DFT results

junction between Ge0.9375Sn0.0625 and ZnS0.375Se0.375Te0.25, strained to GaAs (110) by HSE06+SOC => valence band offset of Ge0.9375Sn0.0625 with respect to ZnS0.375Se0.375Te0.25 1.430 eV, theoretical energy gap of Ge0.9375Sn0.0625 0.483 eV, theoretical energy gap of ZnS0.375Se0.375Te0.25 2.102 eV
Te in place of Si at the interface of NiSi2(111) on Si(111), type B, 1.95×10¹⁴ per cm² by r2SCAN meta-GGA (remark: an idealized interface; this method failed its lab check) => electron Schottky barrier height 0.20 eV, p-type Schottky barrier height 0.58 eV
Ti3AlC(100)/InSb(100) by r2SCAN+rVV10 with HSE06 band edges (remark: this method failed a lab check: a barrier's change between two metals on one substrate) => φBn -0.15 eV, φBp 0.24 eV
GaN channel with an a-Sc0.9Ti0.1O1.55 dielectric by dielectric-dependent PBE0 (remark: a learned potential made the glass) => theoretical Eg (insulator) 5.872 eV
CuPd(110)/SrO(001) by r2SCAN+rVV10 (remark: this method failed a lab check: a work of adhesion's change between two substrates) => work of separation W_sep 1.15 J/m², work of adhesion (capped at twice the metal surface energy) 1.15 J/m², equilibrium contact angle 114 °
R-3m PdCoO2(0001) on Ibam SiS2(100) by r2SCAN+rVV10 (remark: this method failed a lab check: work of separation) => work of separation W_sep 2.28 J/m²
(0001)-oriented Ti5Si3 contact on (111)-oriented silicon, with tin substituted for silicon at the interface, impurity sheet density 1.95×10¹⁴ cm⁻² by r2SCAN meta-GGA (remark: another sort of site lies lower; the contact is strongly strained; a lone dopant may differ; an idealized interface; this method failed its lab check) => solute segregation energy ΔE_seg referenced to a bulk-like site in Si -0.73 eV, E(solute at interface) − E(solute in bulk Ti5Si3) -1.02 eV, relative solute energy in bulk Ti5Si3 (solute in bulk Si taken as zero) 0.30 eV
MgSiAs2(001)/BeTe(100) heterostructure, coincidence cell 2 by r2SCAN+rVV10 with HSE06 band edges (remark: not checked against measurements) => valence band offset of MgSiAs2 with respect to BeTe -0.40 eV, conduction band offset of MgSiAs2 with respect to BeTe -1.02 eV
TaN(10-11) (P-62m)/SrWO4(001) interface by r2SCAN+rVV10 => smallest cross-interface atomic separation 2.04 Å, interface dipole potential 1.05 eV
Ag(001)/MoSi2(001) by r2SCAN+rVV10 => work of separation W_sep 2.24 J/m², work of adhesion (capped at twice the metal surface energy) 2.24 J/m², equilibrium contact angle 43 °, equilibrium interface separation deq 1.98 Å
Co2Si(001)/Cu3Sn(100) interface by r2SCAN+rVV10 => work of separation W_sep 2.98 J/m², smallest cross-interface atomic separation 2.38 Å, contact potential difference 0.01 eV
Sb3Pb–a-SiO2 interface by r2SCAN with HSE06 band edges (remark: a learned potential made the glass; doubtful) => φBp 5.238 eV